Calculated properties

Compound, Space group, System, Method, Remark, Mean atomic volume [Å3/atom]
CsRbSe, "P4/nmm, no. 129", -, DFT-r2SCAN, -, 43
TiVS4, P2/m, -, vdW-DF-C09, doubtful, 17
Ir2Cu2Pd, "R-3m, no. 166", -, r²SCAN+rVV10, -, 13
Tl2HfBr6, "C2/m, no. 12", -, DFT-PBEsol, -, 32
Mg4GeSe5, "I4/m, no. 87", -, DFT-HSE06, -, 21
Co3Ag2Sn, "C2/m, no. 12", -, DFT-PBEsol, -, 14
ordered Cd0.125Mg0.875S0.625Se0.375, "P3m1, no. 156", -, N12, -, 24
TaVGa2, "Amm2, no. 38", -0.8% equibiaxial strain in (001), r²SCAN+SOC, -, 15
Sc2CH2, "P-3m1, no. 164", -, DFT-PBEsol, -, 10
SnPbSi, "Imm2, no. 44", -, DFT-PBEsol, -, 31
Li2Ba2BiAs, P-6m2, -, DFT (LDA), -, 28
ordered Cs0.5Rb0.5HS, "Pm, no. 6", +1.5% equibiaxial strain in (100), HISS, -, 29
AuNi2Zn, "I-4m2, no. 119", -, optB86b-vdW, -, 13
V3Cr, "P4/mmm, no. 123", -, DFT-HSE06, -, 13
AlB2P3, "P3m1, no. 156", -, PBE0-1/3, -, 14
AgCuAl2, I4/mmm, -, DFT-PBEsol, -, 15